First-principles data

harmonic transition-state theory on r2SCAN+rVV10//rev-vdW-DF2 predicts that the elementary step CH₃OH(ad) → CH₂OH(ad) + H(ad) on acac-modified Mo(110) (ligand density 2.3 nm⁻²) (1.75 nm² cell, acac: acetylacetonate) (remark: the same calculation in rev-vdW-DF2 missed its lab check on clean surfaces' barriers; the layer has a lower arrangement that the search missed; the barrier may be too high, as the path starts above the reactants' lowest state; any barrier to entering the layer is left out) has a log10 of the reactive sticking probability at 300 °C, assuming no blocking by the layer of -3.7.
harmonic transition-state theory on r2SCAN+rVV10//rev-vdW-DF2 predicts that the reaction SiH3CH3* → SiH2CH3* + H* on Si-terminated PtSi(011) (axes b < a < c) precovered with 5.1 F per nm² (1.58 nm² cell) (remark: the same calculation in rev-vdW-DF2 missed its lab check on clean surfaces' barriers; any barrier to entering the layer is left out) has a log10 of the reactive sticking probability at 300 °C, assuming no blocking by the layer of -3.2.
harmonic transition-state theory on r2SCAN+rVV10//rev-vdW-DF2 gives CH₃CHCH₂* → CH₂CHCH₂* + H* over Ni-terminated δ-Ni₂Si(100) (axes b < a < c) in the presence of 13.4 Si per nm² (cell cross-section 1.05 nm^2) (remark: the same calculation in rev-vdW-DF2 missed its lab check on clean surfaces' barriers; the barrier may be too high, as the path starts above the reactants' lowest state; the surface itself rearranges) a log₁₀ of the surface reaction probability per collision from the gas phase at 300 °C of 0.0.
harmonic transition-state theory on r2SCAN+rVV10//rev-vdW-DF2 predicts that the reaction Cu(hfac)(vtms)* → Cu(CF3C(O)CC(CF3)O)(vtms)* + H* on Al-terminated θ-CuAl2(001) precovered with 13.7 H per nm² (1.83 nm² cell, hfac: hexafluoroacetylacetonate, vtms: vinyltrimethylsilane, SiC5H12) (remark: the same calculation in rev-vdW-DF2 missed its lab check on clean surfaces' barriers; the barrier may be far too high, as the path may not begin at the reactant's lowest pose; the surface itself rearranges; the layer rearranges into a higher form than its reference, and a lower one may exist; may include a further rebuilding of the surface; may be too fast, as any rise to the separated fragments isn't counted) has a log10 of the reactive sticking probability at 300 °C, assuming no blocking by the layer of -11.0.
harmonic transition-state theory on optB88-vdW//rev-vdW-DF2 predicts that the reaction Ru(acac)3* → Ru(acac)2* + acac* on Ru(10-15) precovered with 4.1 CH3 per nm² (1.69 nm² cell, acac: acetylacetonate) (remark: the same calculation in rev-vdW-DF2 missed its lab check on clean surfaces' barriers; any barrier to entering the layer is left out; may be too fast, as any rise to the separated fragments isn't counted) has a log10 of the reactive sticking probability at 300 °C, assuming no blocking by the layer of 0.0.
harmonic transition-state theory on RPBE//rev-vdW-DF2 gives the SiH₂I₂* → SiHI₂* + H* step on Si-terminated NbSi₂(101̄2) at a CH₃ precoverage of 7.8 nm⁻² (cell cross-section 1.53 nm^2) (remark: the surface itself rearranges; the layer rearranges into a higher form than its reference, and a lower one may exist; may include a further rebuilding of the surface; any barrier to entering the layer is left out) a log10 of the reactive sticking probability at 300 °C, assuming no blocking by the layer of -25.3.
harmonic transition-state theory on RPBE//rev-vdW-DF2 gives the reaction Sc(acac)3* → Sc(acac)2* + acac* on Al/Sc-terminated Al3Sc(111) precovered with 2.5 CH3CH(CH2)CH3 per nm² (2.03 nm² cell, acac: acetylacetonate) (remark: the layer rearranges into a higher form than its reference, and a lower one may exist; no saddle, and the path may rise further; may be too fast, as any rise to the separated fragments isn't counted) a log10 of the reactive sticking probability at 300 °C, assuming no blocking by the layer of -49.9.
harmonic transition-state theory on RPBE//rev-vdW-DF2 predicts that the MoBr₄* → MoBr₃* + Br* step on Si-terminated Mo₃Si(110) at a N(CH₃)₂ precoverage of 3.7 nm⁻² (cell cross-section 1.35 nm^2) (remark: the layer rearranges into a higher form than its reference, and a lower one may exist; the search may have missed a lower arrangement of the layer; any barrier to entering the layer is left out; may be too fast, as any rise to the separated fragments isn't counted) has a log10 of the reactive sticking probability at 300 °C, assuming no blocking by the layer of -17.5.
harmonic transition-state theory on RPBE//rev-vdW-DF2 gives the reaction SiI3N(C(CH3)(NCH3))(CH3)* → SiI2N(C(CH3)(NCH3))(CH3)* + I* on Ni/Si-terminated NiSi(010) (axes b < a < c) (remark: may include a sideways shift of the top layer, which this method favours) a log₁₀ of the surface reaction probability per collision from the gas phase at 300 °C of -12.0.
harmonic transition-state theory on RPBE//rev-vdW-DF2 predicts that the reaction WCl₅* → WCl₄* + Cl* on Si-terminated tetragonal WSi₂(112) precovered with 3.2 N(CH₃)₂ per nm² (cell cross-section 1.24 nm^2) (remark: only an estimate, as no saddle converged; may be too fast, as any rise to the separated fragments isn't counted) has a log10 of the reactive sticking probability at 300 °C, assuming no blocking by the layer of -15.3.
harmonic transition-state theory on RPBE//rev-vdW-DF2 predicts that the reaction Al(C2H5)3* → Al(C2H5)2* + C2H5* on Al/Ni-terminated NiAl(110) precovered with 3.0 (EtCp) per nm² (1.64 nm² cell) (remark: may be too fast, as any rise to the separated fragments isn't counted) has a log10 of the reactive sticking probability at 300 °C, assuming no blocking by the layer of -21.2.
harmonic transition-state theory on rev-vdW-DF2 gives the reaction Rh(acac)(cod)* → Rh(cyclo[CH2CH2CHCHCH2CHCHCH])(acac)* + H* on Rh(111) precovered with 5.7 NH per nm² (1.57 nm² cell, acac: acetylacetonate, cod: 1,5-cyclooctadiene) (remark: this method missed its lab check on clean surfaces' barriers; any barrier to entering the layer is left out; may be too fast, as any rise to the separated fragments isn't counted) a log10 of the reactive sticking probability at 300 °C, assuming no blocking by the layer of -8.9.
harmonic transition-state theory on r2SCAN+rVV10//rev-vdW-DF2 gives the reaction NiCp(NO)* → Ni(cyclo[CCHCHCHCH])(NO)* + H* on Si-terminated NiSi2(111) precovered with 7.8 Cl per nm² (1.15 nm² cell) (remark: the same calculation in rev-vdW-DF2 missed its lab check on clean surfaces' barriers; the surface itself rearranges; the layer rearranges into a higher form than its reference, and a lower one may exist; any barrier to entering the layer is left out; may be too fast, as any rise to the separated fragments isn't counted) a log10 of the reactive sticking probability at 300 °C, assuming no blocking by the layer of -20.6.
harmonic transition-state theory on rev-vdW-DF2 predicts that *Mo(PF₃)₆ → *Mo(PF₃)₅ + *PF₃ on the Si-terminated (112) facet of tetragonal-phase MoSi₂ (remark: this method missed its lab check on barriers) has a log₁₀ of the surface reaction probability per collision from the gas phase at 300 °C of -12.3.
harmonic transition-state theory on r2SCAN+rVV10//rev-vdW-DF2 predicts that the reaction Ru(Me-amd)2(CO)2* → Ru(Me-amd)(CO)2* + Me-amd* on Al-terminated RuAl(100) precovered with 13.6 H per nm² (1.61 nm² cell, Me-amd: N,N'-dimethylacetamidinate) (remark: the same calculation in rev-vdW-DF2 missed its lab check on clean surfaces' barriers; the barrier may be far too high, as the path may not begin at the reactant's lowest pose; any barrier to entering the layer is left out; DFT didn't follow the whole path; may be too fast, as any rise to the separated fragments isn't counted) has a log10 of the reactive sticking probability at 300 °C, assuming no blocking by the layer of 0.0.
harmonic transition-state theory on rev-vdW-DF2 predicts that AlI₃* dissociation to AlI₂* and I* on the Al/Rh-terminated RhAl(110) surface with 15.8 preadsorbed Rh atoms per nm² (cell cross-section 1.01 nm^2) (remark: this method missed its lab check on clean surfaces' barriers; the surface itself rearranges; may be too fast, as any rise to the separated fragments isn't counted) has a log₁₀ of the surface reaction probability per collision from the gas phase at 300 °C of 0.0.
harmonic transition-state theory on RPBE//rev-vdW-DF2 predicts that (CH₃)₂NNH₂* → N(CH₃)₂* + NH₂* on CH₂CHCH₂/Ir(111) (CH₂CHCH₂ precoverage = 2.9 nm⁻²) (cell cross-section 1.03 nm^2) (remark: the layer rearranges into a higher form than its reference, and a lower one may exist; any barrier to entering the layer is left out; may be too fast, as any rise to the separated fragments isn't counted) has a log10 of the reactive sticking probability at 300 °C, assuming no blocking by the layer of -16.8.
harmonic transition-state theory on r2SCAN+rVV10//rev-vdW-DF2 gives Al(CH₃)₂Cl* → Al(CH₃)Cl* + CH₃* on the (110) face of IrAl, Al/Ir-terminated, with 2.9 PF₃ nm⁻² preadsorbed (cell cross-section 1.02 nm^2) (remark: the same calculation in rev-vdW-DF2 missed its lab check on clean surfaces' barriers; the saddle has no imaginary mode on a rigid slab; may be too fast, as any rise to the separated fragments isn't counted) a log10 of the reactive sticking probability at 300 °C, assuming no blocking by the layer of 0.0.
harmonic transition-state theory on r2SCAN+rVV10//rev-vdW-DF2 predicts that the reaction Al(CH3)2Cl* → Al(CH3)2* + Cl* on Al-terminated Al3Ti(110) precovered with 15.0 F per nm² (1.4 nm² cell) (remark: the same calculation in rev-vdW-DF2 missed its lab check on clean surfaces' barriers; the layer has a lower arrangement that the search missed; the surface itself rearranges; the layer rearranges into a higher form than its reference, and a lower one may exist; may include a further rebuilding of the surface; any barrier to entering the layer is left out; only an estimate, as no saddle converged; may be too fast, as any rise to the separated fragments isn't counted) has a log10 of the reactive sticking probability at 300 °C, assuming no blocking by the layer of 0.0.
harmonic transition-state theory on optB88-vdW//rev-vdW-DF2 gives the reaction SiHCl₃* → SiHCl₂* + Cl* on Si-terminated CoSi₂(111) precovered with 9.0 Cl per nm² (cell cross-section 1.12 nm^2) (remark: the same calculation in rev-vdW-DF2 missed its lab check on clean surfaces' barriers; the barrier may be too high, as the path starts above the reactants' lowest state; the saddle has no imaginary mode on a rigid slab; may include a further rebuilding of the surface; the saddle is mainly another motion than the bond's breaking) a log10 of the reactive sticking probability at 300 °C, assuming no blocking by the layer of -33.8.
harmonic transition-state theory on r2SCAN+rVV10//rev-vdW-DF2 predicts that the decomposition of Co(CO)₄* to Co(CO)₃* + CO* on H-covered Al/Co-terminated CoAl(110) at 4.4 H/nm² (cell cross-section 0.91 nm^2) (remark: the same calculation in rev-vdW-DF2 missed its lab check on clean surfaces' barriers; the slab's lower magnetic state isn't used; may be too fast, as any rise to the separated fragments isn't counted) has a log10 of the reactive sticking probability at 300 °C, assuming no blocking by the layer of 0.0.
harmonic transition-state theory on rev-vdW-DF2 predicts that the reaction TaBr5* → TaBr4* + Br* on Si-terminated TaSi2(10-12) precovered with 13.8 H per nm² (1.53 nm² cell) (remark: this method missed its lab check on clean surfaces' barriers; any barrier to entering the layer is left out; may be too fast, as any rise to the separated fragments isn't counted) has a log10 of the reactive sticking probability at 300 °C, assuming no blocking by the layer of -1.9.